DFT results

BLYP predicts that Zr3Pt4As4 [I-42m] (with the lattice vectors of Zr3Pt4Sb4) (remark: doubtful: the gap is so narrow that the bands may be crossed or inverted) has a theoretical lowest direct bandgap of 0.170 eV.
HSEsol gives Y2ZnSnN4 [Pm] a theoretical lowest direct bandgap of 1.116 eV.